{"formula": "orthorhombic TiTaPtAl3", "sg": "Amm2", "xc": "GGA-PBEsol", "incompressibility [GPa]": 161}
{"formula": "orthorhombic Zn3Pd5", "sg": "Cmmm", "xc": "BEEF-vdW", "mean density of states in a window of roughly ±0.4 eV centred on EF [states/eV per atom]": 0.371}
{"formula": "orthorhombic Sr2FePtSn6", "sg": "Amm2", "xc": "BEEF-vdW", "mean atomic volume [Å^3/atom]": 27}
{"formula": "CrSn4Se8", "sg": "R-3m", "case": "neutral B interstitial, 26-atom cell, from the pure elements", "xc": "r²SCAN", "formation energy [eV]": 1.2}
{"formula": "monoclinic Ca2CrSbO6", "sg": "P2_1/c", "xc": "GGA-PBEsol", "remark": "without LO-TO splitting", "highest-frequency Γ mode without LO–TO splitting [cm^-1]": 694}
{"formula": "orthorhombic VAlF5", "sg": "Immm", "xc": "r²SCAN", "total magnetic moment per atom [μ_B/atom]": 0.4}
{"formula": "monoclinic Ti6O11Cl", "sg": "Cm", "case": "two solute atoms near each other", "xc": "GGA-PBEsol", "remark": "doubtful: the cell, or its vacuum, may be too small for this result", "pair interaction energy (negative = attractive) [eV]": 0.536}
{"formula": "trigonal MgZn2N2", "sg": "P-3m1", "xc": "r2SCAN+D3(BJ)", "mean atomic volume [Å^3/atom]": 11}
{"formula": "tetragonal BaPbCl4", "sg": "P4/mmm", "xc": "r²SCAN", "theoretical smallest direct gap [eV]": 4.063}
{"formula": "tetragonal Rh4CuZn3", "sg": "I4/mmm", "xc": "BEEF-vdW", "mean density of states in a window of roughly ±0.4 eV centred on EF [states/eV per atom]": 1.098}
{"formula": "Ti6Sn2O", "sg": "Fm-3m", "xc": "BEEF-vdW", "remark": "doubtful: it includes the strain energy of another functional's geometry", "ΔHf [eV/atom]": -0.8}
{"formula": "IrCo2Cu2Al5", "sg": "C2/m", "case": "(010) surface, 4.0 Å film", "xc": "HSE", "mean density of states in a window of roughly ±0.2 eV centred on EF [states/eV per atom]": 0.398}
{"formula": "monoclinic Fr3YLu2S6", "sg": "C2/m", "xc": "vdW-DF-cx", "remark": "doubtful: it includes the strain energy of another functional's geometry", "ΔE_mix vs. R-3m FrLuS2 and R-3m FrYS2 [meV atom⁻¹]": 0.637}
{"formula": "monoclinic BaCaMn4Bi4", "sg": "Pm", "xc": "GGA-PBEsol", "remark": "not the ground state", "mean atomic volume [Å^3/atom]": 25}
{"formula": "orthorhombic GaAlS3", "sg": "Cmc2_1", "case": "two-dimensional structure, 1-layer-thick film", "xc": "TASK", "hole conductivity effective mass (directional harmonic mean) [m_0]": 2.266}
{"formula": "tetragonal Pd4Zn2GaSn", "sg": "P4/mmm", "case": "neutral Pd on the Zn site (Pd_Zn) (14-fold site), 32-atom simulation cell", "xc": "r²SCAN", "average outward breathing displacement of the defect's nearest neighbours [angstrom]": 0.028, "maximum change in position of a host atom [angstrom]": 0.208}
{"formula": "Ti6In2O", "sg": "Fm-3m", "case": "(111) surface, 14.3 Å film", "xc": "r2SCAN+rVV10", "work function Φ [eV]": 4.5}
{"formula": "trigonal Ti2Mo2S7Te", "sg": "P3m1", "xc": "r2SCAN+D3(BJ)", "cell parameter a [angstrom]": 3.254, "cell parameter along the c axis [angstrom]": 25.15}
{"formula": "tetragonal Nb5Te4", "sg": "I4/m", "case": "Nb-site Re (Re_Nb) (12-fold site), 1 of 25 replaced", "xc": "HSE", "energy of substitution [eV]": 0.7}
{"formula": "cubic MnFe4Ge3", "sg": "Im-3m", "xc": "r²SCAN", "remark": "doubtful", "ΔHf [eV/atom]": 0.2}
{"formula": "tetragonal BaMg2Sn2", "sg": "P4/nmm", "case": "(100) slab, 7.3 Å thick film", "xc": "r²SCAN", "work function Φ [eV]": 3.6}
{"formula": "monoclinic CuAg3Cd2I8", "sg": "C2", "xc": "HSE", "theoretical band gap [eV]": 2.8}
{"formula": "orthorhombic Ca3VN3", "sg": "Cmcm", "case": "(001) slab, 5.0 Å thick film", "xc": "HSE", "theoretical smallest direct gap [eV]": 1.646}
{"formula": "Y8ZnP3Te4", "sg": "R-3m", "xc": "GGA-PBEsol", "mean density of states in a window of roughly ±0.4 eV centred on EF [states/eV per atom]": 0.441}